Computed values

## LiF (space group Fm-3m), under (111)[11-2] shear, all other stress components relaxed
DFT (r2SCAN) results
minimum phonon frequency over q-points commensurate with a small supercell at a shear strain of 14% (excluding acoustic modes at Γ, imaginary given as negative): 4.63 THz
minimum phonon frequency over q-points commensurate with a small supercell at a shear strain of 17.5% (excluding acoustic modes at Γ, imaginary given as negative): 1.71 THz

## beta-Si3N4, Tc dopant on a Si site, charge +1, spin 1, about Cs symmetry, nucleus: Tc with 4 N at 1.83 to 1.92 Å, part of the defect and with the most spin
r2SCAN on HSE06 geometries results
remark: transition-metal guests' couplings missed their lab check; the orbital term is left out, and may be large
isotropic ⁹⁹Tc hyperfine coupling a: -257 MHz
technetium-99 anisotropic hyperfine coupling b (A∥ = a + 2b): 33.6 MHz